With r²SCAN+D3(BJ), we obtain for Sb4Se4TeS in P2/m (-1% biaxial strain in the (001) plane) a volume of 27 Å³ per atom.
With GAM, we obtain for SnCu in R-3m (remark: doubtful: it relaxed to a cell whose proportions differ from the given one's by over 8%) a formation energy of 0.1 eV per atom.
With DFT-PBEsol, we obtain for MgZn2S2Se in I-4m2 a hole mass (harmonic mean over directions) of 0.408 m_e, a shear modulus (Hill average) of 25.75 GPa, a Young's modulus (Hill average) of 68.43 GPa, an elastic constant C11 of 110.6 GPa and an elastic constant C12 of 33.60 GPa.
With HSE12, we obtain for Fe2Co in P-3m1 a volume of 12 Å³ per atom.
Calculations on ZrPd2Cd in Fm-3m with TM yield a formation energy of -0.6 eV per atom.
Calculations on Cs2RbAsF6 in Fm-3m with hybrid DFT (HSE06) yield a computed band gap of 5.7 eV.
Calculations on MgVGe in P4/nmm with r²SCAN+D3(BJ)-ATM yield a volume of 16 Å³ per atom.
Calculations on Ag5Al in P4/mmm (+0.75% uniaxial strain parallel to [100]) with PET-OMAD-S (machine-learned potential) yield an energy relative to the unstrained cell of 0.250 meV/atom and a uniaxial stress, positive in tension of 0.627 GPa.
Calculations on Pt3Se4Te2 in P3m1 (at 0.5 GPa) with HSE06+D3(BJ) yield a density of states within about 0.2 eV of the Fermi level of 0.236 states/eV per atom.
With EAM (force field), we obtain for Ta4AlW5 in P4/mmm (ε_biax = +0.5% in the (001) plane) (remark: without LO-TO splitting) a highest zone-center phonon frequency of 264 cm⁻¹.
Calculations on Hf2S3Se in Pm (ε_biax = -1.5% in the (100) plane) with PET-MAD-S 1.6+D3(BJ) (machine-learned potential) yield a volume of 23 Å³ per atom.
With DFT (r2SCAN), we obtain for AgNiTe2 in R-3m a formation energy of -0.1 eV per atom.
Calculations on Ag2ZnF4 in I-4 with DFT (r2SCAN) yield a computed smallest direct gap of 1.791 eV.
Calculations on Ta8Co3C in P422 with r²SCAN+rVV10 yield a density of states within about 0.4 eV of the Fermi level of 0.774 states/eV per atom.
With DFT-PBEsol, we obtain for Ag2SrO2 in C2/c a hole mass (harmonic mean over directions) of 0.499 m_e and a highest zone-centre vibration of the computed cell of 541.9 cm⁻¹.
With DFT (r2SCAN), we obtain for WO3 in P21/c (remark: doubtful: two programs disagree under PBEsol) a mean distance to the nearest neighbour of 1.787 Å and a shortest distance from O to its first shell of neighbours of 1.752 Å.